Computed values

At the TPSS level, BaNiPb₃ (space group I4mm) shows a calculated electronic band gap of 0.00 eV. According to HSE, Sr₃TeS₆ (space group C2/m) has a calculated direct gap E_g,dir of 0.900 eV. According to LDA, Hf₄SnS₇Se₃ (space group P3m1) (+2.4% [11-20] uniaxial strain) has a calculated electronic band gap of 0.29 eV. According to MACE-MPA-0 (machine-learned potential), Mg₆ZnAl (space group Cmmm) (Cmmm-type ordering) has a Voigt–Reuss–Hill shear modulus of 20.58 GPa, a VRH Young's modulus of 53.58 GPa, a highest Gamma-point phonon wavenumber of the calculated cell of 256.2 cm⁻¹, an energy per atom referenced to the P4/mmm atomic arrangement of 0.143 meV/atom, a Poisson's ratio (Hill) of 0.302 and a v_L (polycrystal) of 5.508 km s⁻¹.